When a germanium substitutional on aluminum in AlAg5 [Pmmn, no. 59] (on 1 of 4 sublattice sites) is calculated with HISS, the density of states within about 0.4 eV of the Fermi level is 0.240 states/eV per atom.
We ran GFN1-xTB (tight binding) on a neutral niobium-on-molybdenum antisite (next to 6 Se) in a sheet of Mo2NbSSe5 (27-site supercell) and found that its density of states within about 0.4 eV of the Fermi level is 0.635 states/eV per atom.
We ran GAM on a silver substitutional on magnesium in GaMgBa [P4/nmm, no. 129] (on 1 of 8 sublattice sites) and found that its density of states within about 0.4 eV of the Fermi level is 0.811 states/eV per atom.
We ran GGA-PBEsol on a neutral nitrogen-on-carbon antisite in Nb3CN2 [R32, no. 155] (48-site supercell) and found that its density of states within about 0.4 eV of the Fermi level is 0.348 states/eV per atom.
We ran r²SCAN on a neutral Hf vacancy (next to 3 S and 3 Se) in Hf3Ta2S5Se5 [P3m1] (45-atom cell) and found that its density of states within about 0.4 eV of the Fermi level is 0.346 states/eV per atom.
We ran GAM on a rhenium substitutional on tungsten in WHfSi [Pnma, no. 62] (on 1 of 8 sublattice sites) and found that its density of states within about 0.4 eV of the Fermi level is 0.458 states/eV per atom.
When a selenium substitutional on boron in ZnRh5Sc2B2 [P4/mbm, no. 127] (on 1 of 8 sublattice sites) is calculated with SOGGA11, the density of states within about 0.4 eV of the Fermi level is 0.351 states/eV per atom.
When a neutral vanadium self-interstitial in V3TaTe8 [P-6m2, no. 187] (36-site supercell) is calculated with MGGAC, the density of states within about 0.4 eV of the Fermi level is 0.480 states/eV per atom, the spin polarisation near the Fermi level is 53.56 %, the net spin moment of the cell is 15.66 μB and the largest spin moment on one atom is 2.428 μB.
We ran DFT-LDA on a gold substitutional on titanium in L12 Pd3Ti (on 1 of 8 sublattice sites) (remark: doubtful) and found that its density of states within about 0.4 eV of the Fermi level is 0.463 states/eV per atom.
When HgCaGe [P4/nmm, no. 129] is calculated with DFT-LDA, the density of states within about 0.4 eV of the Fermi level is 0.309 states/eV per atom.
We ran HSE on W2Cr3 [C2/m, no. 12] and found that its density of states within about 0.4 eV of the Fermi level is 0.433 states/eV per atom.
We ran DFT-LDA on a silicon substitutional on carbon in CoLa2MgC [P4/mmm, no. 123] (on 1 of 6 sublattice sites) and found that its density of states within about 0.4 eV of the Fermi level is 0.691 states/eV per atom.
We ran DFT-LDA on Ge6SiC [P1, no. 1] and found that its density of states within about 0.4 eV of the Fermi level is 0.119 states/eV per atom.
When an aluminum substitutional on hafnium (10-fold site) in Hf3Te2 [I4/mmm, no. 139] (6.67% Al-doped) is calculated with rVV10, the density of states within about 0.4 eV of the Fermi level is 0.604 states/eV per atom.
We ran r²SCAN on Ag3CdSc8 [C2/m, no. 12] and found that its density of states within about 0.4 eV of the Fermi level is 1.384 states/eV per atom and its energy of mixing from Sc2Cd and Sc2Ag in the I4/mmm structure is 9.768 meV/atom.
When Pt2V3Ti3 [R32, no. 155] is calculated with GGA-PBEsol, the density of states within about 0.4 eV of the Fermi level is 0.871 states/eV per atom, the shear modulus (Hill average) is 105.5 GPa, the Young's modulus (Hill average) is 270.4 GPa, the highest zone-centre vibration of the computed cell is 356.6 cm⁻¹, the energy of mixing from Ti3Pt and V3Pt in the Pm-3n structure is -22.72 meV/atom and the Poisson's ratio (Hill average) is 0.281.
When a gold substitutional on zirconium (12-fold site) in Zr5Te4 [I4/m, no. 87] (on 1 of 15 sublattice sites) is calculated with GGA-PBEsol, the density of states within about 0.4 eV of the Fermi level is 0.560 states/eV per atom.
We ran revTPSS on Ni4MgSb [F-43m, no. 216] and found that its density of states within about 0.4 eV of the Fermi level is 0.992 states/eV per atom.
We ran r2SCAN+SOC on an yttrium substitutional on lanthanum in InNi2La [P63/mmc, no. 194] (on 1 of 8 sublattice sites) and found that its density of states within about 0.4 eV of the Fermi level is 0.662 states/eV per atom.
When a neutral vacancy on the gallium sublattice (site 2 of 2) in Ga2NiRh4Mn [P4/mmm, no. 123] (32-site supercell) is calculated with BEEF-vdW, the density of states within about 0.4 eV of the Fermi level is 0.851 states/eV per atom, the spin polarisation near the Fermi level is 9.47 %, the net spin moment of the cell is 23.89 μB and the largest spin moment on one atom is 3.376 μB.
When a rhodium substitutional on aluminum in H-phase AlTi2N (12.5% Rh-doped) is calculated with optB88-vdW, the density of states within about 0.4 eV of the Fermi level is 0.486 states/eV per atom.
When a neutral S vacancy (next to 3 Li, 2 Mn and 1 Sc) in Li2ScMnS4 [P2/m] (32-atom cell) is calculated with r2SCAN+rVV10, the density of states within about 0.4 eV of the Fermi level is 0.119 states/eV per atom, the spin polarisation near the Fermi level is 99.96 %, the net spin moment of the cell is 18 μB and the largest spin moment on one atom is 4.397 μB.
When a scandium substitutional on strontium in Ga4YSr [I-4m2, no. 119] (on 1 of 5 sublattice sites) is calculated with HISS, the density of states within about 0.4 eV of the Fermi level is 0.392 states/eV per atom.
We ran HSE12 on a neutral vacancy on the nitrogen sublattice in La2CaSbN [P4/mmm, no. 123] (40-site supercell) and found that its density of states within about 0.4 eV of the Fermi level is 0.487 states/eV per atom.
We ran r²SCAN on Mg5AgZn2 [I4/mcm] and found that its density of states within about 0.4 eV of the Fermi level is 0.284 states/eV per atom.
When a neutral platinum-on-palladium antisite (site 3 of 5) in Bi3Pd12Pt [P4/mmm, no. 123] (32-site supercell) is calculated with WC, the density of states within about 0.4 eV of the Fermi level is 0.812 states/eV per atom.
When Ga substituting for Pt in L12 Pt3In [Pm-3m] (1 in 24) is calculated with r2SCAN+SOC, the density of states within about 0.4 eV of the Fermi level is 0.518 states/eV per atom.
We ran LAK on YMg2Si2 [P4/mmm, no. 123] and found that its density of states within about 0.4 eV of the Fermi level is 0.295 states/eV per atom.
We ran r2SCAN+SOC on a neutral vacancy on the zirconium sublattice (next to 1 Hf, 12 Zn and 3 Zr) in ordered Hf0.25Zr0.75Zn2 [P3m1, no. 156] (36-site supercell) and found that its density of states within about 0.4 eV of the Fermi level is 0.805 states/eV per atom.
When Na substituting for Sr (8-fold site) in Sr3PdP4 [Immm] (1 in 12) is calculated with r²SCAN, the density of states within about 0.4 eV of the Fermi level is 0.273 states/eV per atom.
We ran rev-vdW-DF2 on Sn substituting for P in BaAuP [P63/mmc] (5.56% Sn) and found that its density of states within about 0.4 eV of the Fermi level is 0.190 states/eV per atom.
We ran r²SCAN on a selenium substitutional on tellurium in Nb3Te [Pm-3n, no. 223] (6.25% Se-doped) and found that its density of states within about 0.4 eV of the Fermi level is 0.517 states/eV per atom.